When TaPt2 (Cmcm, #63) ([001], [100] shear strain component = +3%) is calculated with PBEsol, the min. optical phonon freq. at Γ (imag. as negative) is 60.96 cm^-1.
When HfNb2TaC4 (P2/m, #10) is calculated with PBEsol, the ΔHf is -0.8 eV/atom.
When 2H delafossite AgAlO2 is calculated with PET-OMat-S (machine-learned potential), the lattice thermal conductivity at room temperature, averaged over x, y and z is 35.30 W/(m·K), the 300 K lattice thermal conductivity (LTC) transverse to the c axis is 37.21 W/(m·K), the lattice thermal conductivity in the c direction at room temperature is 31.49 W/(m·K) and the average lattice thermal conductivity of the isotopically pure crystal at room temperature is 35.78 W/(m·K).
We ran LDA on SrCa2SSe2 (Immm, #71) (-3.6% (001) biaxial strain, out-of-plane dimension fixed) (remark: without LO-TO splitting) and found that its top zone-centre optical mode is 290 cm^-1.
When RuRhGaGe (F-43m, #216) is calculated with PBEsol, the min. optical phonon freq. at Γ (imag. as negative) is 175.5 cm^-1, the λep is 0.149 and the mean free path le of conduction electrons at room temperature is 16.59 nm.
When SrCaLi2P2 (P-3m1) is calculated with PBEsol, the min. optical phonon freq. at Γ (imag. as negative) is 110.0 cm^-1, the direction-averaged optical dielectric constant is 8.601 and the static refractive index n(0) averaged over directions is 2.933.
We ran PBEsol+D3(BJ) on Al2S2Se (Imm2, #44) and found that its electron effective mass m* is 0.40 m_0.
When MgC2 (P4_2/mnm, #136) is calculated with optB88-vdW (remark: without LO-TO splitting), the top zone-centre optical mode is 1911 cm^-1.
When Li2InBS4 (I-4, #82) is calculated with HSE06, the calculated direct band gap is 4.126 eV.
When PdTeO4 (C2/c, #15) is calculated with PBEsol (remark: doubtful), the length of lattice vector b is 7.078 Å.
We ran r2SCAN on Sr2MnSnO6 (I4/m, #87) (lattice fixed to that of Sr2TiSnO6) and found that its average nearest-neighbor distance ⟨dNN⟩ is 2.086 Å and its mean bond length between the Mn site and its 6 nearest neighbours is 1.934 Å.
We ran PBEsol on MgPbPAs (I2_12_12_1, #24) (remark: doubtful: the gap is so narrow that the bands may be crossed or inverted) and found that its calculated direct band gap is 0.136 eV.
We ran PBEsol+U+D3(BJ)-ATM on CdV2O6 (C2/m) and found that its direction-averaged optical dielectric constant is 4.562 and its static refractive index n(0) averaged over directions is 2.136.
When TiCu3Al2 (P4/mmm, #123) is calculated with r2SCAN, the B0 is 139 GPa.
We ran TM on YCdIn2 (C2/m, #12) and found that its density of states within about 0.4 eV of the Fermi energy is 0.373 states/eV per atom.
We ran PBEsol on BaCdO2 (R-3m, #166) and found that its ΔHf is -1.8 eV/atom.
We ran r2SCAN+D4 on Al7As4Sb3 (R3m, #160) and found that its calculated direct band gap is 0.961 eV.
When TaCuZn2 (P4/mmm) is calculated with HSE06, the density of states within about 0.2 eV of the Fermi energy is 0.291 states/eV per atom, the ⟨vF⟩ is 7.805 10⁵ m/s, the arithmetic mean of the Voigt and Reuss shear moduli is 67.83 GPa, the E_Hill is 174.1 GPa, the C11 is 251.1 GPa and the C12 is 72.69 GPa.
We ran PBEsol on Ga4Al3As3Sb4 (R3m, #160) and found that its B0 is 58 GPa.
When KNbO2 (R3m) is calculated with vdW-DF-cx, the volume is 13 Å3/atom.
We ran PBEsol on Mn4Pt4BiSb3 (P-43m, #215) (remark: without LO-TO splitting) and found that its top zone-centre optical mode is 209 cm^-1.
We ran PET-MAD-S 1.6 (machine-learned potential) on β-Sn (I4_1/amd, #141) (-0.5% [001] uniaxial strain) and found that its min. optical phonon freq. at Γ (imag. as negative) is 40.07 cm^-1.
We ran r2SCAN on AgCuMn2O4 (P-6m2, #187) (remark: not the ground state) and found that its min. optical phonon freq. at Γ (imag. as negative) is -68.11 cm^-1.
We ran r2SCAN on Y2PtAu (Fm-3m) and found that its density of states within about 0.2 eV of the Fermi energy is 0.608 states/eV per atom, its ⟨vF⟩ is 6.461 10⁵ m/s, its arithmetic mean of the Voigt and Reuss shear moduli is 34.57 GPa, its E_Hill is 93.68 GPa, its C11 is 155.6 GPa and its C12 is 83.86 GPa.